First-principles data

Hg3 Mg5 S4 Se4 (R3m, rhombohedral) by PET-OMat-S (machine-learned potential) => lowest optical-branch frequency at the BZ center (negative for an imaginary mode) 16.21 cm-1
InAl2 (I4/mmm), at 8 GPa by DFT (PBEsol) => lowest optical-branch frequency at the BZ center (negative for an imaginary mode) 76.56 cm-1